Simulation summary

When wurtzite beryllium telluride is calculated with r²SCAN+rVV10, the atomic volume is 22.4 Å3/atom.

When CsAlO2 (cesium aluminate) [Cmce] is calculated with r²SCAN0, the computed bandgap is 6.69 eV.